HSE06 on r²SCAN geometries predicts that InGaZnO4 (R3m) with Nb on 25% of the In sites (3.1×10²¹ cm⁻³) (crystal with Ga and Zn in separate layers, periodic array of neutral dopants, at the undoped r2SCAN lattice, site symmetry 3m, no spin-orbit coupling) (remark: not checked against measurements; another form is close in energy, and other methods may prefer it; its carriers are neither clearly free nor bound) has a mean energy of the minority-spin Nb d level in the conduction band (above the valence band edge) of 5.90 eV, a bottom of the minority-spin Nb d level in the conduction band (above the valence band edge) of 5.77 eV, a top of the minority-spin Nb d level in the conduction band (above the valence band edge) of 6.07 eV, an electron occupancy of the spin-down (minority) Nb d level in the conduction band of 0.0 % and a share on Nb of the minority-spin Nb d level in the conduction band of 55 %.
DFT (r2SCAN) predicts that SnO2 (tetragonal, P42/mnm) with 4.17% Nb occupancy of the Sn site (1.1×10²¹ cm⁻³) (periodic neutral impurities, r2SCAN lattice of the undoped host, spin-orbit coupling neglected) (remark: not checked against measurements; dopant states pin the Fermi level, so the carrier count is an estimate) has a mean energy of the minority-spin Nb d level in the conduction band (above the valence band edge) of 4.25 eV, a bottom of the minority-spin Nb d level in the conduction band (above the valence band edge) of 3.90 eV, a top of the minority-spin Nb d level in the conduction band (above the valence band edge) of 4.53 eV, an electron occupancy of the spin-down (minority) Nb d level in the conduction band of 0.0 % and a share on Nb of the minority-spin Nb d level in the conduction band of 62 %.
HSE06 on r²SCAN geometries gives β-Ga2O3 (C2/m) with substitutional Nb_Ga at a concentration of 1.6×10²¹ cm⁻³ (4.17% of Ga sites) (neutral impurity under periodic boundary conditions, site surrounded by 6 O, site-symmetry group m (Cs), cell held at the undoped r2SCAN lattice, without spin-orbit coupling) (remark: not checked against measurements; dopant states pin the Fermi level, so the carrier count is an estimate) a mean energy of the minority-spin Nb d level in the conduction band (above the valence band edge) of 7.59 eV, a bottom of the minority-spin Nb d level in the conduction band (above the valence band edge) of 7.33 eV, a top of the minority-spin Nb d level in the conduction band (above the valence band edge) of 8.24 eV, an electron occupancy of the spin-down (minority) Nb d level in the conduction band of 0.0 % and a share on Nb of the minority-spin Nb d level in the conduction band of 52 %.
DFT (r2SCAN) predicts that SnO2 (P42/mnm) with Nb on 3.12% of the Sn sites (8.6×10²⁰ cm⁻³) (periodic array of neutral dopants, at the undoped r2SCAN lattice, no spin-orbit coupling) (remark: not checked against measurements; its carriers are neither clearly free nor bound) has a mean energy of the minority-spin Nb d level in the conduction band (above the valence band edge) of 3.98 eV, a bottom of the minority-spin Nb d level in the conduction band (above the valence band edge) of 3.55 eV, a top of the minority-spin Nb d level in the conduction band (above the valence band edge) of 4.26 eV, an electron occupancy of the spin-down (minority) Nb d level in the conduction band of 0.0 % and a share on Nb of the minority-spin Nb d level in the conduction band of 66 %.
TASK on r²SCAN geometries predicts that heavily doped InGaZnO4 (R3m) in which 3.1×10²¹ niobium atoms per cm³ replace 25% of the gallium atoms (Ga and Zn ordered into separate layers, periodic C1h impurity centers in the neutral charge state, lattice vectors from r2SCAN before doping, SOC off) (remark: not checked against measurements; another form is close in energy, and other methods may prefer it; its carriers are neither clearly free nor bound) has a mean energy of the minority-spin Nb d level in the conduction band (above the valence band edge) of 5.83 eV, a bottom of the minority-spin Nb d level in the conduction band (above the valence band edge) of 5.26 eV, a top of the minority-spin Nb d level in the conduction band (above the valence band edge) of 6.78 eV, an electron occupancy of the spin-down (minority) Nb d level in the conduction band of 0.0 % and a share on Nb of the minority-spin Nb d level in the conduction band of 63 %.